r2SCAN predicts that an Al dopant on a Zn site next to a Zn-site vacancy (AlZn–VZn) in zinc-blende ZnSe (space group F-43m) (defect charge of -1) (remark: such values missed their lab check, which had only other elements) has an initial-state shift in Se 3d core-electron binding energy (ΔCEBE) from its perfect-crystal value, for a single atom 4.2 Å from the defect center of 0.12 eV, an initial-state chemical shift of the Zn 2p binding energy with respect to the defect-free host, averaged over 4 atoms located 5.2 Å from the center of the defect of -0.56 eV and an initial-state shift in Zn 2p core-electron binding energy (ΔCEBE) from its perfect-crystal value, for a single atom 5.9 Å from the defect center of -0.57 eV.